DFT results

* wurtzite ZnO in P63mc, Li on Zn's site next to a vacancy of Zn, charge -1, spin 1, about C1 symmetry, nucleus: Zn with 4 O at 1.95 to 1.97 Å, 1.97 Å from the atom with the most spin, the lower in isotropic coupling's size of 2 such: DD-PBE0 on HSE06 geometries CQ(⁶⁷Zn) 8.74 MHz, net spin within the atom's Voronoi cell 0.008 electrons